Within one-shot HSE06 on r2SCAN+rVV10 orbitals and geometries, a free-standing (011) film of 8 cation layers cut from monoclinic (P21/c) ZrO2 (with 3 × (O added as a peroxide) on each face per 38 Å² cell) (remark: not checked against measurements; the k-mesh can miss a band edge) is found to have a two-surface average ionization energy (IE) of 7.92 eV, a χ (mean of both faces) of 2.96 eV and a calculated VBM–CBM gap (counting any surface states) of 5.0 eV. Within r2SCAN+rVV10, a free-standing (111) slab of monoclinic (P21/c) HfO2 with 5 cation layers (with 3 NH3 taken up on each face per 49 Å² cell) (remark: the same calculation in HSE06 missed its lab check; sensitive to the arrangement of H; the k-mesh can miss a band edge) is found to have a depth of the bulk valence band maximum below the average of the two surface vacuum levels of 4.47 eV. Within r2SCAN+rVV10, an unsupported 8-cation-layer (110) slab cleaved from ferroelectric o-Hf0.5Zr0.5O2 (Pca21) (polar axis c, Hf and Zr in alternate planes, at -3% biaxial strain, bare) (remark: not checked against measurements; it may have no barrier to the lower form; only metastable; the k-mesh can miss a band edge) is found to have a two-surface average ionization energy (IE) of 5.49 eV, a χ (mean of both faces) of 1.68 eV and a calculated VBM–CBM gap (counting any surface states) of 3.8 eV.